Simulation summary

compound & space group & system & theory & first bright exciton energy (based on the HSE06 gap) [eV] \\
\hline
Cs5KTi2O7 & P21 & gap: HSE06 & the Bethe-Salpeter equation (on r2SCAN's bands, from HSE06's gap) & 3.95 \\
NaAcO2 & P2_1/c, No. 14 & gap: HSE06 & the Bethe-Salpeter equation (on r2SCAN's bands, from HSE06's gap) & 4.40 \\